Simulation summary

An O atom (bonded to 1 In, 1 Ga and 1 Zn; 3.36 Å from the defect) at interstitial H (charge -1; as H on metal; nearest metals In at 1.7 Å, Zn at 2.7 Å, In at 2.7 Å, Zn at 3.9 Å and Ga at 3.9 Å) in reduced-density amorphous InGaZnO₄ (ρ = 5.53 g cm⁻³) was studied in DFT (r2SCAN) (remark: such values missed their lab check; a learned potential made the glass; usually not the lowest form at this charge; includes a lasting rearrangement of the glass; the sign means little, as η is near 1), where its ¹⁷O quadrupolar coupling constant C_Q equals 5.22 MHz and its η_Q equals 0.91.